Calculated properties

crystal  system  functional  remark  result
glassy Zn–Sn–Ga–O (19.2 at.% Zn, 15.1 at.% Sn, 6.5 at.% Ga and 59.2 at.% O)  -  r²SCAN+rVV10  a learned potential made the glass; this method failed its lab check; its conductivities tend to be low  Allen-Feldman thermal conductivity at 100 K 0.464 W/(m K); Allen-Feldman thermal conductivity at 150 K 0.609 W/(m K); Allen-Feldman thermal conductivity at 200 K 0.707 W/(m K); Allen-Feldman thermal conductivity at 250 K 0.775 W/(m K); Allen-Feldman thermal conductivity at 400 K 0.880 W/(m K); Allen-Feldman thermal conductivity at 500 K 0.911 W/(m K)
glassy AsSbSeS (atomic ratio As:Sb:Se:S = 13:20:56:11)  -  r²SCAN+rVV10  a learned potential made the glass  constant-volume specific heat (harmonic approximation, 100 K) 0.218 J g⁻¹ K⁻¹; constant-volume specific heat (harmonic approximation, 150 K) 0.257 J g⁻¹ K⁻¹; constant-volume specific heat (harmonic approximation, 200 K) 0.275 J g⁻¹ K⁻¹; constant-volume specific heat (harmonic approximation, 250 K) 0.285 J g⁻¹ K⁻¹; constant-volume specific heat (harmonic approximation, 300 K) 0.291 J g⁻¹ K⁻¹; constant-volume specific heat (harmonic approximation, 400 K) 0.297 J g⁻¹ K⁻¹
glassy Si–Ba–B–O (23.2 at.% Si, 7.4 at.% Ba, 6.3 at.% B and 63.2 at.% O)  -  r²SCAN+rVV10  a learned potential made the glass  constant-volume specific heat (harmonic approximation, 500 K) 0.720 J g⁻¹ K⁻¹; constant-volume specific heat (harmonic approximation, 600 K) 0.764 J g⁻¹ K⁻¹
amorphous Sn80Hf15In5 oxide  -  r²SCAN+rVV10  a learned potential made the glass; this method failed its lab check; its conductivities tend to be low  Allen-Feldman thermal conductivity at 300 K 0.823 W/(m K); thermal diffusivity D at T = 300 K 0.334 mm²/s
glassy GeSbTe (atomic ratio Ge:Sb:Te = 34:28:38)  -  r²SCAN with HSE06's shift  a learned potential made the glass  optical constant n at 1550 nm 5.308
glassy In<sub>31.7</sub>Zn<sub>4.4</sub>Zr<sub>4</sub>O<sub>59.9</sub>  -  r²SCAN+rVV10  a learned potential made the glass; this method failed its lab check; its conductivities tend to be low  Allen-Feldman thermal conductivity at 300 K 0.818 W/(m K); thermal diffusivity D at T = 300 K 0.328 mm²/s
glassy Al–Ge–Si–Ga–O (15.6 at.% Al, 15.2 at.% Ge, 3.6 at.% Si, 1.8 at.% Ga and 63.8 at.% O)  -  r²SCAN+rVV10  a learned potential made the glass; this method failed its lab check; its conductivities tend to be low  Allen-Feldman thermal conductivity at 600 K 0.954 W/(m K)
glassy Si–B–O–N (30.7 at.% Si, 9.2 at.% B, 30.1 at.% O and 30.1 at.% N)  -  r²SCAN+rVV10  a learned potential made the glass  electronic contribution to the dielectric constant 3.07; ε<sub>s</sub> 6.06
glassy Al–Nb–Te–O (13.3 at.% Al, 3.8 at.% Nb, 17.8 at.% Te and 65.1 at.% O)  -  r²SCAN+rVV10  a learned potential made the glass  mass per unit volume 4.686 g/cm^3; elastic modulus 67.299 GPa; mean coordination of the cations 4.377; average bond length 1.890 Å; formation energy -2.039 eV per atom
glassy GeSbS (atomic ratio Ge:Sb:S = 9:13:78)  -  r²SCAN+rVV10  a learned potential made the glass  mass per unit volume 2.888 g/cm^3; elastic modulus 13.241 GPa; mean coordination 2.327; average bond length 2.267 Å; formation energy -0.090 eV per atom
glassy ZrO<sub>2</sub>  Pt atom occupying a Zr site, mean value for the sites sampled  r²SCAN  the same calculation in HSE06 failed its lab check; a learned potential made the glass  transition level (-2/-4) above E<sub>v</sub> 3.27 eV
amorphous Si52C40N8 at 2.439 g/cm³  -  r²SCAN with HSE06's shift  a learned potential made the glass; this method failed a lab check: refractive index  optical constant n at 633 nm 2.825